Computed values

Ga1 Mg3 in P63/mmc, no. 194 by DFT (r2SCAN) -> electric field gradient Vzz at Mg -0.31 ×10²¹ V/m², Mg quadrupolar asymmetry parameter ηQ 0.21, magnitude of CQ(Mg) 1.51 MHz, highest Mg NQR frequency 0.449 MHz, electric field gradient Vzz at Ga -0.12 ×10²¹ V/m², Ga quadrupolar asymmetry parameter ηQ 0.00
Eu5 O12 Ru2 in C2/m, no. 12 by DFT (r2SCAN) -> electric field gradient Vzz at Ru -1.81 ×10²¹ V/m², Ru quadrupolar asymmetry parameter ηQ 0.94, magnitude of CQ(Ru) 20.1 MHz, highest Ru NQR frequency 5.36 MHz